Crystal & Case & Theory & Remark & Result \\
\hline
β-phase Si3N4(0001) at coverages of 6.0 NH2 nm⁻² and 6.0 NH nm⁻² & reaction N-H* + BEt3 → N-BEt2* + C2H6 (first ligand exchange), cell area 1.50 nm² & r2SCAN+rVV10 & - & energy of the slab's highest occupied state with respect to vacuum after reaction and desorption of any gaseous byproduct -4.59 eV; slab LUMO energy relative to vacuum after the reaction step (any gaseous product removed) -0.69 eV; change in slab dipole per cell along the outward normal from before to after the step, once any volatile product has left -0.29 e Å \\
Si(110) (rest of the surface covered with H) & reaction Br* + H* → HBr(g) (recombinative desorption) at two top atoms that face each other across a trough (Si-Br and Ge-H), cell area 1.25 nm² & r2SCAN+rVV10 & its k-points omit Γ, so the gap may be too wide & E_HOMO (slab, vs. vacuum, before reaction) -5.46 eV; pre-reaction slab LUMO (vs. vacuum) -3.39 eV; energy of the slab's highest occupied state with respect to vacuum after reaction and desorption of any gaseous byproduct -5.06 eV; slab LUMO energy relative to vacuum after the reaction step (any gaseous product removed) -4.03 eV \\
H/Si(111) at a coverage of one H on every top-layer Si atom & etch step (*Si)SiI3 + HI(g) → *SiH + SiI4(g) (HI breaking the last Si-Si back bond; once the site has reacted with 2 HI), cell area 1.15 nm² & r2SCAN+rVV10 & its k-points omit Γ, so the gap may be too wide & HOMO level of the slab before the etch step (E_vac = 0) -5.39 eV; E_LUMO (slab, before reaction, vs. vacuum) -4.00 eV \\
low-cristobalite SiO2(101) carrying 4.9 single (Q³) SiOH groups per 100 Å² & reaction Mg-O-H* + Ti(OMe)4 → Mg-O-Ti(OMe)3* + MeOH (next cycle's ligand exchange; following O-H* + MgCp2 → O-Mg(C5H5)* + CpH and then O-Mg(C5H5)* + H2O → O-Mg(OH)* + CpH; the grafted Mg is bonded to two O and one OH of the surface), cell area 1.63 nm² & r2SCAN+rVV10 & the starting surface has a lower form & energy of the slab's highest occupied state with respect to vacuum after reaction and desorption of any gaseous byproduct -6.61 eV; slab LUMO energy relative to vacuum after the reaction step (any gaseous product removed) -2.09 eV; change in slab dipole per cell along the outward normal from before to after the step, once any volatile product has left 0.75 e Å \\
hydroxylated α-Al2O3(0001) surface with 15.3 nm⁻² of bridging OH & reaction O-H* + B(OEt)3 → O-B(OEt)2* + EtOH (first ligand exchange), cell area 1.37 nm² & r2SCAN+rVV10 & - & energy of the slab's highest occupied state with respect to vacuum after reaction and desorption of any gaseous byproduct -5.19 eV; slab LUMO energy relative to vacuum after the reaction step (any gaseous product removed) -0.38 eV; change in slab dipole per cell along the outward normal from before to after the step, once any volatile product has left 0.28 e Å \\
Ge(100)-(2×1):H with one H per dimer atom & etch step (*Ge)2(*GeH)Ge(NH2) + H2O(g) → (*Ge)2Ge(NH2)(OH) + *GeH2 (H2O breaking the Ge-Ge dimer bond), cell area 1.28 nm² & r2SCAN+rVV10 & its k-points omit Γ, so the gap may be too wide & HOMO level of the slab before the etch step (E_vac = 0) -4.74 eV; E_LUMO (slab, before reaction, vs. vacuum) -3.35 eV \\
hydroxylated m-HfO2(-111) (2.3 terminal OH nm⁻², 2.3 bridging OH nm⁻²) & reaction O-H* + O-InMe2* → (O)2InMe* + CH4 (later ligand exchange; following O-H* + InMe3 → O-InMe2* + CH4; the grafted In is bonded to one O and one OH of the surface), cell area 1.31 nm² & r2SCAN+rVV10 & - & energy of the slab's highest occupied state with respect to vacuum after reaction and desorption of any gaseous byproduct -6.16 eV; slab LUMO energy relative to vacuum after the reaction step (any gaseous product removed) -1.94 eV; change in slab dipole per cell along the outward normal from before to after the step, once any volatile product has left 0.00 e Å \\